1. orthorhombic calcium tin iodide CaSnI4 [#25]: r2SCAN mean in-plane m_e* (r²SCAN) 0.19 mₑ
2. tetragonal Zn2SeBr2 [#115]: derived from a calculation of effective masses (r2SCAN on HSE06+D3's structure, without spin-orbit coupling) mean in-plane m_e* (r²SCAN) 0.23 mₑ
3. monoclinic mercury gallium selenide HgGa2Se4 [#12]: derived from a calculation of effective masses (r2SCAN on HSE06+D3's structure, without spin-orbit coupling) mean in-plane m_e* (r²SCAN) 0.14 mₑ
4. 3R-ZrCl2 [R3m]: derived from a calculation of effective masses (r2SCAN on HSE06+D3's structure, without spin-orbit coupling) mean in-plane m_e* (r²SCAN) 0.75 mₑ
5. trigonal zirconium selenide ZrSe2 [#164]: derived from a calculation of effective masses (r2SCAN on HSE06+D3's structure, without spin-orbit coupling) mean in-plane m_e* (r²SCAN) 0.38 mₑ
6. tetragonal copper gallium sulfide Cu9Ga13S24 [#81]: derived from a calculation of effective masses (r2SCAN on HSE06+D3's structure, without spin-orbit coupling) mean in-plane m_e* (r²SCAN) 0.22 mₑ
7. MoSeS [P-6m2]: derived from a calculation of effective masses (r2SCAN on HSE06+D3's structure, without spin-orbit coupling) mean in-plane m_e* (r²SCAN) 0.43 mₑ
8. monoclinic Zn5Zr2Se4Cl10 [#3]: derived from a calculation of effective masses (r2SCAN on HSE06+D3's structure, without spin-orbit coupling) mean in-plane m_e* (r²SCAN) 2.69 mₑ
9. alpha-HfNI: derived from a calculation of effective masses (r2SCAN on HSE06+D3's structure, without spin-orbit coupling) mean in-plane m_e* (r²SCAN) 0.30 mₑ
10. PbSnI4 [Pmm2]: r2SCAN mean in-plane m_e* (r²SCAN) 0.17 mₑ